{"formula": "bare Cu(100)", "case": "ordered monolayer of the amine C18H39N (R-NH2 → RNH2*, R = octadecyl), 3.94 molecules per nm², 1 per cell", "xc": "rev-vdW-DF2", "number of tail bonds in the gauche conformation [per cell]": 0, "avg. no. of bonds to substrate [per molecule]": 1, "adsorbate–substrate bond distance r(N–Cu) [Å]": 2.12}
{"formula": "clean (-111) surface of monoclinic HfO2", "case": "ordered monolayer of the thiol C8H18S (R-SH → RS* + H*, R = octyl, H* on a surface anion), 2.29 molecules per nm², 1 per cell", "xc": "rev-vdW-DF2", "number of tail bonds in the gauche conformation [per cell]": 0, "avg. no. of bonds to substrate [per molecule]": 2, "average distance from the adsorbate's S to the surface Hf atoms it is bonded to [Å]": 2.74}
{"formula": "adsorbate-free Ru(0001) surface", "case": "ordered monolayer of the thiol C11H25NS (R-SH → RS* + ½ H2, R = 11-aminoundecyl), 3.97 molecules per nm², 1 per cell", "xc": "rev-vdW-DF2", "number of tail bonds in the gauche conformation [per cell]": 0, "avg. no. of bonds to substrate [per molecule]": 3, "average distance from the adsorbate's S to the surface Ru atoms it is bonded to [Å]": 2.32}